Calculated properties

According to a mean-field microkinetic model on optB88-vdW//rev-vdW-DF2 (worse than guessing on published processes), thermal ALD of CuAl on Al/Cu-terminated η2-CuAl(001) (axes b < c < a) from [CuCl]3, then Al(CH3)3 (doses: 10 Pa for 2 s then 100 Pa for 10 s, with 5 s purges) (remark: this model missed its lab check; growth may be false or begin too cold, as the functionals may put it too far downhill; growth from the precursor alone may be false; saturation is unsure, as dense layers rebuild the surface; self-limited growth, off the film's composition, with solid C favoured) has a net Al growth per cycle (100 °C) of 0.00 atoms/nm² and a net Cu growth per cycle (100 °C) of 5.4 atoms/nm².
According to a mean-field microkinetic model on r²SCAN+rVV10//rev-vdW-DF2 (worse than guessing on published processes), thermal ALD of ZrAl3 on Al-terminated D023-ZrAl3(110) from Zr(CH3O)(MeCp)2(CH3), then Al(C2H5)3 (doses: 10 Pa for 2 s then 100 Pa for 10 s, with 5 s purges) (remark: this model missed its lab check; the model has no sink for the precursor's carbon, so any that stays limits growth; no growth of ZrAl3, with solid ZrC favoured; that may be false, as this functional puts deposition too far uphill) has a net Al growth per cycle (100 °C) of 0.00 atoms/nm², a net Zr growth per cycle (100 °C) of 0.00 atoms/nm², a net Al growth per cycle (200 °C) of 0.00 atoms/nm² and a net Zr growth per cycle (200 °C) of 0.00 atoms/nm².
According to a mean-field microkinetic model on rev-vdW-DF2 (worse than guessing on published processes), the thermal ALD recipe for RuAl on RuAl(110) (Al/Ru termination, pulse 1: Ru(acac)3, pulse 2: Al(C<sub>2</sub>H<sub>5</sub>)<sub>3</sub>) (doses: 10 Pa for 2 s then 100 Pa for 10 s, with 5 s purges, acac: acetylacetonate) (remark: this model missed its lab check; the precursor already loosens a ligand as it lands; the model has no sink for the precursor's carbon, so any that stays limits growth; no growth of RuAl, with solid Al2O3 favoured; that may be false, as this functional puts deposition too far uphill; not yet steady) has a net Al growth per cycle (100 °C) of 0.0069 atoms/nm², a net Ru growth per cycle (100 °C) of 0.00 atoms/nm², a net Al growth per cycle (400 °C) of 0.030 atoms/nm² and a net Ru growth per cycle (400 °C) of 0.00 atoms/nm².
At the level of a mean-field microkinetic model on r²SCAN+rVV10//rev-vdW-DF2 (worse than guessing on published processes), thermal ALD of Ni2Al3 on Al-terminated Ni2Al3(10-11) from Ni(EtCp)2, then AlI3, then H2 (doses: 10 Pa for 2 s then 100 Pa for 10 s then 100 Pa for 10 s, with 5 s purges) (remark: this model missed its lab check; the model has no sink for the precursor's carbon, so any that stays limits growth; no growth of Ni2Al3, with solid C favoured; that may be false, as this functional puts deposition too far uphill) shows a net Al growth per cycle (300 °C) of 0.00 atoms/nm² and a net Ni growth per cycle (300 °C) of 0.00 atoms/nm².
According to a mean-field microkinetic model on rev-vdW-DF2 (worse than guessing on published processes), thermal ALD of NiAl on Al-terminated NiAl(100) from Ni(Me-amd)2, then AlH3(N(CH3)3) (doses: 10 Pa for 2 s then 100 Pa for 10 s, with 5 s purges, Me-amd: N,N'-dimethylacetamidinate) (remark: this model missed its lab check; growth from the precursor alone may be false; the precursor already loosens a ligand as it lands; the model has no sink for the precursor's carbon, so any that stays limits growth; saturation is unsure, as dense layers rebuild the surface; by-products leave only because the model's crowding weakens their binding; unlimited, CVD-like growth from an endless supply of gas, off the film's composition, with solid C favoured; the amount may depend on the film's assumed reach) has a net Al growth per cycle (300 °C) of 9.8e+06 atoms/nm² and a net Ni growth per cycle (300 °C) of 9400 atoms/nm².